Simulation summary

Task: estimate the N12-SX result for orthorhombic Ca3SnF2 [Cmcm, No. 63] (at 1 gigapascals).
Answer: computed smallest direct gap 1.378 eV

Q: What does PET-OMat-S (machine-learned potential) give for Pb3Cd5S8 [P3m1] (remark: without LO-TO splitting)?
A: The highest zone-center phonon frequency is 274 cm⁻¹.

Q: What does DFT-LDA give for monoclinic KO3Br [P21/m, No. 11] (at the lattice parameters of KO3Cl)?
A: The computed smallest direct gap is 4.131 eV.

Task: estimate the mBEEF result for hexagonal Zr3PtNiCuAl3 [P-6, No. 174].
Answer: computed band gap 0.00 eV

Task: estimate the r2SCAN+D3(BJ) result for YTaS4 [P2/m].
Answer: bulk modulus 36 GPa

Q: What does optB88-vdW give for rhombohedral HfV2NiSi2 [R-3m, No. 166]?
A: The computed band gap is 0.00 eV.

Q: What does DFT (PBEsol) give for tetragonal Mn5Pt4Au [P4/mmm, No. 123] (spin-restricted)?
A: The volume is 12.9 Å³ per atom.

Q: What does DFT-LDA give for tetragonal YAg2Ga2 [I4/mmm, No. 139] (at the lattice parameters of YAg2Al2)?
A: The density of states within about 0.2 eV of the Fermi level is 0.470 states/eV per atom.